Task: estimate the HSE06 result for BiAu3Se3 (R3c, #161).
Answer: calculated band gap 1.05 eV

Task: estimate the r2SCAN+U result for Hg2FeWO6 (P-1, #2).
Answer: calculated band gap 2.54 eV

Task: estimate the r2SCAN+U result for MnHPO4 (Cc, #9).
Answer: calculated band gap 4.44 eV

Task: estimate the r2SCANh result for Ra2MgS3 (Pnma, #62).
Answer: calculated band gap 3.49 eV

Q: What does r2SCAN give for Zr4N3 (I4/mmm, #139)?
A: The calculated band gap is 0.00 eV.

Q: What does r2SCAN+rVV10 give for Cu2PdCl6 (C2/m, #12)?
A: The calculated band gap is 0.80 eV.

Q: What does HSE06 give for CaWMoO7 (P1, #1)?
A: The calculated band gap is 3.58 eV.

Q: What does PBE give for KYbH3 (Pnma, #62)?
A: The calculated band gap is 0.00 eV.

Q: What does r2SCAN+rVV10 give for Ba2ScVO6 (R-3m, #166)?
A: The calculated band gap is 1.71 eV.

Q: What does HSE06 give for MgBe2O3 (Cmc2_1, #36)?
A: The calculated band gap is 7.24 eV.

Task: estimate the DD-r2SCANH with spin-orbit coupling result for BaThV2O8 (I-4m2, #119).
Answer: calculated band gap 5.54 eV

Q: What does r2SCAN give for Rb3SeBr (R-3m)?
A: The calculated band gap is 2.36 eV.

Q: What does PBE give for PbBeF4 (P3_221, #154)?
A: The calculated band gap is 5.53 eV.

Q: What does HSE06 give for Cs2Pa(O2)F5 (C2/c, #15)?
A: The calculated band gap is 4.01 eV.

Task: estimate the r2SCANh result for BeAl2SeS3 (Pnma, #62).
Answer: calculated band gap 3.41 eV

Q: What does r2SCAN+D3 give for Cu3PSe3S (Pmn21)?
A: The calculated band gap is 0.69 eV.